Crystal, Space group, System, Theory, Remark, Surface energy γ [J m⁻²]
Mg8Bi, I4/mmm, "(100) surface, 9.7 Å film", DFT-r2SCAN, -, 0.74
Ir1 Pt1 Rh2 (10-10), No. 166, 7.8 Å film, DFT-r2SCAN, -, 2.55
MnCoPtAl, F-43m, "(110) surface, 8.4 Å film", DFT-r2SCAN, -, 2.05
F7 Lu2 Tl1 (1 0 0), No. 65, 10.3 Å film, PET-MAD-S 1.6 (machine-learned potential), -, 0.47
orthorhombic dicobalt silicide (1 1 0), -, 4.4 Å film, DFT-r2SCAN, -, 2.38
Ni5 Ti1 (0 1 0), No. 65, 21.1 Å film, DFT-r2SCAN, -, 2.33
Ag1 Co1 La2 (1 1 0), No. 11, 10.3 Å film, DFT-HSE06, doubtful: it includes the strain energy of another functional's geometry, 0.72
Cl2 Cs1 F1 Hg1 (0 1 0), No. 11, 6.7 Å film, DFT-HSE06, doubtful: it includes the strain energy of another functional's geometry, 0.08
Co1 Hf2 Sn1 (1 0 0), No. 11, 16.3 Å film, SG4, doubtful: it includes the strain energy of another functional's geometry, 1.50
Co1 Ga1 Zr2 (1 0 0), No. 11, 10.2 Å film, r2SCAN+rVV10, doubtful: it includes the strain energy of another functional's geometry, 1.64
Ag1 Fe1 Y3 (0 1 0), No. 11, 7.6 Å film, SG4, doubtful: it includes the strain energy of another functional's geometry, 1.09
La3MnGa3Ge2, P-62m, "(10-10) surface, 12.4 Å film", DFT-PBEsol, not the ground state, 1.07
Ni4 Ti1 (1 1 0), No. 87, 7.9 Å film, DFT-r2SCAN, -, 2.64
Ba1 Ni3 (11-20), No. 194, 10.2 Å film, DFT-HSE06, doubtful: it includes the strain energy of another functional's geometry, 1.06
K2NiF4-type dicalcium silicate (1 0 0), -, 7.1 Å film, DFT-r2SCAN, -, 1.30
Sc3PdAl3Si2, P-62m, "(10-10) surface, 22.8 Å film", WC, doubtful: it includes the strain energy of another functional's geometry, 1.58